Computed values

atomic Br adsorbed on fluorinated α-Al2O3(0001), with 15.3 bridging F per nm², coverage of 0.73 × 10¹⁴ cm⁻² by r2SCAN+rVV10 => shortest adsorbate-surface Br(ads)···F(surf) contact (non-bonded) 2.99 Å